In5AlP6 (indium aluminum phosphide) in Pm, monoclinic by SevenNet-0 (machine-learned potential) -> G_H 28.66 GPa, modulus of elasticity (Hill average) 74.00 GPa
LaScPb intermetallic in I4/mmm, tetragonal by PET-OMAD-S (machine-learned potential) -> G_H 20.30 GPa, modulus of elasticity (Hill average) 53.67 GPa, elastic stiffness constant C11 100.5 GPa, elastic stiffness constant C12 9.02 GPa, elastic stiffness constant C13 35.79 GPa, elastic stiffness constant C33 91.54 GPa
W3Ag intermetallic in P2/m, monoclinic by PET-OMAD-S (machine-learned potential) -> G_H 77.69 GPa, modulus of elasticity (Hill average) 211.5 GPa, Poisson's ratio from the Hill-averaged bulk and shear moduli 0.361, longitudinal wave velocity of the polycrystalline aggregate 4.549 km/s, v_t (polycrystal) 2.121 km/s, Debye temperature (elastic) 283.1 K
Ti2PtNiSn2 intermetallic in R3m, rhombohedral by MACE-MPA-0 (machine-learned potential) -> G_H 53.31 GPa, modulus of elasticity (Hill average) 140.7 GPa, elastic stiffness constant C11 203.0 GPa, elastic stiffness constant C12 97.14 GPa, elastic stiffness constant C13 92.45 GPa, elastic stiffness constant C33 201.1 GPa
Ga2PAs in R3m by GFN1-xTB (tight binding) -> G_H 33.58 GPa, modulus of elasticity (Hill average) 85.49 GPa, elastic stiffness constant C11 112.7 GPa, elastic stiffness constant C12 41.72 GPa, elastic stiffness constant C13 33.48 GPa, elastic stiffness constant C33 122.1 GPa
Ni3Ag3Ga2 intermetallic in Pmmm, orthorhombic by MACE-MPA-0 (machine-learned potential) -> G_H 38.32 GPa, modulus of elasticity (Hill average) 103.5 GPa
Rb5Cl4I in P4/mmm by PET-MAD-S 1.6 (machine-learned potential) -> G_H 6.86 GPa, modulus of elasticity (Hill average) 17.52 GPa, elastic stiffness constant C11 23.19 GPa, elastic stiffness constant C12 8.25 GPa, elastic stiffness constant C13 4.95 GPa, elastic stiffness constant C33 35.59 GPa
hcp Fe in P6_3/mmc, hexagonal by PET-MAD-S 1.6 (machine-learned potential) -> G_H 158.8 GPa, modulus of elasticity (Hill average) 398.0 GPa, elastic stiffness constant C11 490.7 GPa, elastic stiffness constant C12 154.3 GPa, elastic stiffness constant C13 144.5 GPa, elastic stiffness constant C33 550.3 GPa; vs experiment: Fe (Im-3m): shear modulus 81.6 GPa (293 K, soft); Fe (bcc, Im-3m): Young's modulus 200 GPa (298 K)